First-principles data

Q: What does RPBE give for AuAg3Sn4 (P2/m)?
A: The density of states within about 0.2 eV of the Fermi level is 0.400 states/eV per atom.

Q: What does BLYP give for Fe3CoMn2 (P3m1)?
A: The density of states within about 0.2 eV of the Fermi level is 1.305 states/eV per atom.

Q: What does WC give for Co₆NbTa (P4/mmm) (+1.5% [001] uniaxial strain)?
A: The density of states within about 0.2 eV of the Fermi level is 0.967 states/eV per atom.

Q: What does DFT-PBEsol give for half-Heusler IrMnSb (F-43m) (+2.25% biaxial strain in the (111) plane)?
A: The density of states within about 0.2 eV of the Fermi level is 0.481 states/eV per atom, the mean Fermi velocity is 4.061 10⁵ m/s, the spin polarisation near the Fermi level is 50.81 %, the largest spin moment on one atom is 3.263 μB, the energy relative to the unstrained cell is 12.45 meV/atom and the mean in-plane stress, positive in tension is 4.678 GPa.

Q: What does DFT-PBEsol give for rock-salt TiC (Fm-3m)?
A: The density of states within about 0.2 eV of the Fermi level is 0.150 states/eV per atom and the mean Fermi velocity is 5.543 10⁵ m/s.

Q: What does DFT (LDA) give for CoFeNiPt (Pmmm) (-2% [010] uniaxial strain)?
A: The density of states within about 0.2 eV of the Fermi level is 0.764 states/eV per atom, the spin polarisation near the Fermi level is -29.48 %, the largest spin moment on one atom is 2.788 μB, the energy relative to the unstrained cell is 2.616 meV/atom and the uniaxial stress, positive in tension is -3.441 GPa.

Q: What does DFT (LDA) give for HfMoN₃Ru (I4mm)?
A: The density of states within about 0.2 eV of the Fermi level is 0.757 states/eV per atom.

Task: estimate the DFT-PBEsol result for CHfNTi (I4̄m2).
Answer: density of states within about 0.2 eV of the Fermi level 0.296 states/eV per atom